compound & case & functional & result \\
\hline
bare Si0.5Ge0.5(100), with buckled dimers (p(2×2)) & recoil ejection of Ge from the surface, kick 50° from the outward normal at a random open azimuth to the Ge atom, which has 2 Ge-Ge and 1 Ge-Si bonds to the surface and is outermost, 1.22 nm² cell at 0 K, one trajectory after a recoil of 11.74 eV & r2SCAN molecular dynamics & atomic-sphere magnetic moment of the Ge at t = 14.46 fs 0.00 μ_B; atomic-sphere magnetic moment of the Ge at t = 30.63 fs 0.00 μ_B; atomic-sphere magnetic moment of the Ge at t = 50.62 fs 0.57 μ_B; atomic-sphere magnetic moment of the Ge at t = 71.95 fs 0.67 μ_B; atomic-sphere magnetic moment of the Ge at t = 96.1 fs 0.69 μ_B; atomic-sphere magnetic moment of the Ge at t = 122.44 fs 0.67 μ_B \\
clean (100) surface of germanium with buckled dimers in a p(2×2) arrangement & recoil ejection of Ge from the surface, kick 25° from the outward normal at a random open azimuth to the Ge atom, which has 3 Ge-Ge bonds to the surface and is outermost, 1.28 nm² cell at 0 K, one trajectory after a recoil of 6.147 eV & r2SCAN molecular dynamics & atomic-sphere magnetic moment of the Ge at t = 14.36 fs 0.00 μ_B; atomic-sphere magnetic moment of the Ge at t = 32.57 fs 0.00 μ_B; atomic-sphere magnetic moment of the Ge at t = 52.31 fs 0.46 μ_B; atomic-sphere magnetic moment of the Ge at t = 81.89 fs 0.63 μ_B; atomic-sphere magnetic moment of the Ge at t = 118.94 fs 0.69 μ_B; atomic-sphere magnetic moment of the Ge at t = 172.85 fs 0.74 μ_B \\